First-principles data

gaseous NbH5, name: niobium pentahydride / ωB97X-D3(BJ) / Hirshfeld charge q(Nb) 0.70 e / least positive Hirshfeld charge at a single H center -0.18 e / most positive hydrogen Hirshfeld atomic charge -0.13 e